Computed values

## H_i in a melt-quenched a-InGaZnO4 model, dT/dt = -3 K/ps during the quench, mean over O sites whose first shell is 3 In + 1 Ga
r2SCAN results
remark: a learned potential made the glass; not checked against measurements
relative site energy versus the average O site (q = +1): 0.30 eV